DFT results

[r2SCAN] orthorhombic intermetallic FeNi₃ (space group Pnma, no. 62): Fe-3d N(E_F) per eV per Fe atom = 0.49, Ni-3d N(E_F) per eV per Ni atom = 0.73
[r²SCAN+rVV10] monoclinic lanthanum rhodium iridium telluride La₄RhIrTe₂ (space group P2/m, no. 10): calculated fundamental gap including spin–orbit effects = 0.00 eV